1. a-SiO<sub>2</sub> with an OH site density of 4.1 sites/nm², reaction C3H9Si* + H2 → C3H10Si + H* at a full inhibitor layer of (dimethylamino)trimethylsilane (bound by SiMe3(NMe2) + H* → SiC3H9* + C2H7N; 2.8 per nm²), 1.45 nm² cell: HSE06-D3(BJ)//r²SCAN+rVV10 (remark: r2SCAN+rVV10 missed its lab check on layers' densities and losses; one patch of a glass that a learned potential made; the slab has a lower form) activation energy from the adsorbed state 2.49 eV, transition-state level, with the zero of energy at the separated reactants 2.45 eV, energy change of reaction from isolated reactants to adsorbed products 0.74 eV, ΔE, separated reactants → separated products 1.21 eV, reaction energy for desorption of the gaseous product 0.47 eV
2. (001)-oriented Si with an otherwise Cl-saturated 2×1 surface reconstruction, reaction SnCl2(g) → SnCl2* (addition to dangling bonds; the Sn atom bridges the two sites) at the two atoms of one dimer (bare Si and bare Si), 2.36 nm² cell: r²SCAN+rVV10 (remark: this method missed its lab check on barriers; no saddle was found) activation barrier (from the start of the path) 0.00 eV
3. bare ruthenium(0001), reaction Ru(acac)2(CO)2 → C12H13O6Ru* + H* (by C-H scission; Ru(acac)2(CO)2 = bis(acetylacetonato)dicarbonylruthenium), 1.57 nm² cell: r²SCAN+rVV10 (remark: this method missed its lab check on barriers; the adsorbed molecule has a nearly broken bond) activation energy from the adsorbed state 0.76 eV
4. adsorbate-free Mo(110), reaction ZnEt* → Zn* + Et* (further dissociation; following ZnEt2 → ZnEt* + Et*; the grafted Zn is bonded to three Mo of the surface), 1.12 nm² cell: RPBE//r²SCAN+rVV10 (remark: not checked against measurements) barrier height 0.67 eV, reverse activation energy 0.59 eV
5. otherwise H-covered Si(001)-2×1, with one Sb atom in the nearest like top site that isn't bonded to the site, reaction Si2H6(g) → SiH3* + SiH3* (dissociative adsorption) at the two atoms of one dimer (bare Si and bare Si), no H on Sb, 2.36 nm² cell: HSE06-D3(BJ)//r²SCAN+rVV10 (remark: r2SCAN+rVV10 missed its lab check on barriers) activation barrier relative to the adsorbed state 0.59 eV, ΔE‡ measured from the infinitely separated reactants -0.09 eV, reverse activation energy 2.81 eV, E<sub>a</sub>,overall (largest energy increase from any state to a later one) 0.59 eV
6. a-Si<sub>3</sub>N<sub>4</sub> slab terminated by NH<sub>2</sub> (4.3 nm⁻²) and NH (4.3 nm⁻²), reaction N-H* + SiHCl3 → N-SiHCl2* + HCl, 1.16 nm² cell: r²SCAN+rVV10 (remark: this method missed its lab check on barriers; includes a surface proton's move; its edge-sharing tetrahedra may be unusually reactive; one patch of a glass that a learned potential made; the slab has a lower form) activation energy from the adsorbed state 0.54 eV
7. (100) surface of Si<sub>0.5</sub>Ge<sub>0.5</sub> in the 2×1 reconstruction with one H at each end of every dimer, etch step (*Si)2SiF2 + HF(g) → (*Si)SiF3 + *SiH (HF breaking the Si-Si back bond; once the site has reacted with 1 HF), at the Si that starts bonded to F at 1.60, F at 1.61, Si at 2.34 and Si at 2.35 Å, whose 2.35 Å bond breaks, 1.22 nm² cell: rev-vdW-DF2//r²SCAN+rVV10 (remark: r2SCAN+rVV10 missed its lab check on barriers; a lower path may exist; one random arrangement of the alloy) activation barrier relative to the adsorbed reactants 1.52 eV, transition-state energy minus the sum of the isolated reactant energies 1.25 eV, reverse activation energy 2.35 eV
8. bare TiN(100) slab, reaction Mo(cht)(CO)3 → Mo(cht)(CO)2* + CO* (Mo(cht)(CO)3 = tricarbonyl(cycloheptatriene)molybdenum), 1.16 nm² cell: r²SCAN+rVV10 (remark: this method missed its lab check on barriers; the adsorbed molecule has a nearly broken bond) activation energy from the adsorbed state 1.26 eV